HSE06 hybrid DFT gives TlOCl in #166 a computed band gap of 1.71 eV.
r²SCAN+U gives SnTiF<sub>6</sub> in #148 a magnetic moment of 0.00 μB/atom.
r²SCAN+U+rVV10 predicts that Mn4AsCl5 in Pmm2 has a volume of 23.4 Å³/atom.
r2SCAN meta-GGA gives Pt<sub>7</sub>RhB in #107 a largest atomic moment of 0.57 μB, a magnetisation of 0.16 T, a size of the spin polarisation at Fermi level of 24 % and a lead of parallel spins over the best other order of 16 meV per magnetic atom.
r²SCAN linear response predicts that ThMnN<sub>2</sub> in #152 has a magnon bandwidth by linear response of 168 meV, a Curie-Weiss temperature by linear response of -1051 K and a magnon speed by linear response of 57.4 km/s.
r2SCAN meta-GGA gives Ir<sub>3</sub>Ca<sub>3</sub>Ge<sub>5</sub> in #160 a formation energy of -0.56 eV/atom.
DFT (PBE) predicts that Ta2WOs in F-43m has a magnetic moment of 0.00 μB/atom.
DFT (PBE) gives double perovskite WCaSr<sub>2</sub>O<sub>6</sub> in #14 a magnetic moment of 0.00 μB/atom.